First-principles data

amorphous Si2N2O surface bearing 1.7 NH2, 3.4 OH and 3.4 NH nm⁻², F atom (bonded to W; one of 6 alike) of intact adsorbed WF6, coverage 0.85 per nm² | r2SCAN+rVV10 (remark: one small patch, and a learned potential made the glass; the surface is metastable, as it has a lower form; a bond of the surface opens) | bond length F-W 1.87 Å | height above the adsorbate-free surface's top heavy atom 1.4 Å